First-principles data

## Ta replacing Si at the (112)[1-10] STGB in C11b MoSi2, Si substitutional site, 2.8 Å off the boundary plane, 1 solute/0.82 nm²
r2SCAN meta-GGA results
remark: not checked against measurements
segregation energy from a substitutional site in bulk MoSi2 (negative if bound): -0.85 eV